First-principles data

[r2SCAN ΔSCF on r2SCAN+rVV10 geometries] α-cristobalite SiO2 (101) with silanol number αOH = 4.9 nm⁻² (single silanols), Cl atom (in Cl4Mo; bonded to Mo; one of 2 alike) of the adsorbed product of the step O-H* + MoCl5 → O-MoCl4* + HCl, coverage 0.61 × 10¹⁴ cm⁻² (remark: not checked against measurements; the product may have lower forms): core-level Cl 2p3/2 binding-energy shift (relative to Cl bonded to H in gaseous HCl) = -1.97 eV, initial-state part of the Cl 2p3/2 shift (relative to Cl bonded to H in gaseous HCl) = 0.63 eV, final-state (screening) part of the Cl 2p3/2 shift (relative to Cl bonded to H in gaseous HCl) = -2.60 eV
[PBEsol ΔSCF on r2SCAN+rVV10 geometries] bare Ru(0001), Cl atom (in Cl3OW; bonded to W) of reacted WOCl4 (split into Cl3OW (on Ru) and Cl (on Ru)), coverage 0.99 per nm² (remark: not checked against measurements; other products may be lower): core-level Cl 2p3/2 binding-energy shift (relative to Cl bonded to W in gaseous WOCl4, after adding the adsorbate-free surface's work function) = -2.34 eV